Simulation summary

At the DFT (r2SCAN) level, Se5S (C2) shows a rigidity modulus of 7 GPa and an elastic modulus (E) of 18 GPa.
At the r²SCAN+rVV10 level, LiZr4S7 (#164) shows a rigidity modulus of 30 GPa and an elastic modulus (E) of 74 GPa.
At the DFT (r2SCAN) level, LiAuGe2Cl6 (#1) shows a rigidity modulus of 3 GPa and an elastic modulus (E) of 9 GPa.
According to DFT (r2SCAN), BaMg2Te3 (#63) has a rigidity modulus of 15.4 GPa and an elastic modulus (E) of 39.7 GPa.
According to DFT (r2SCAN), Ge2W3O13 (#1) has a rigidity modulus of 28 GPa and an elastic modulus (E) of 69 GPa.
At the DFT (r2SCAN) level, SiO2 (Fddd) shows a rigidity modulus of 59 GPa and an elastic modulus (E) of 149 GPa. When SiO2 (amorphous, fused silica) is measured, the Young's modulus is 72.4 GPa (298 K). When SiO2 (amorphous, glass) is measured, the shear modulus is 31 GPa.
At the DFT (r2SCAN) level, WReB4 (#51) shows a rigidity modulus of 277 GPa and an elastic modulus (E) of 653 GPa.
At the r²SCAN+rVV10 level, PtSeS (#216) shows a rigidity modulus of 27 GPa and an elastic modulus (E) of 71 GPa.
According to DFT (r2SCAN), Ti2TaGaH (P4/mmm) has a rigidity modulus of 53 GPa and an elastic modulus (E) of 143 GPa.
According to r²SCAN+rVV10, CoSc3O6 (R-3) has a rigidity modulus of 86 GPa and an elastic modulus (E) of 226 GPa.
At the r²SCAN+D4 level, Y5N3F4 (C2/m) shows a rigidity modulus of 70 GPa and an elastic modulus (E) of 177 GPa.
At the DFT (r2SCAN) level, BaSr2Ca2Ge2N6 (#12) shows a rigidity modulus of 43 GPa and an elastic modulus (E) of 110 GPa.
At the r²SCAN+U level, perovskite MnVO3 (Pnma) shows a rigidity modulus of 97 GPa and an elastic modulus (E) of 250 GPa.
At the DFT (PBEsol) level, Hf(CN2)2 (#70) shows a rigidity modulus of 76 GPa and an elastic modulus (E) of 197 GPa.
At the r²SCAN+rVV10 level, LiBeN (#129) shows a rigidity modulus of 92 GPa and an elastic modulus (E) of 224 GPa.
At the DFT (r2SCAN) level, Cu9Zn7Ga2 (P-31m) shows a rigidity modulus of 42 GPa and an elastic modulus (E) of 115 GPa.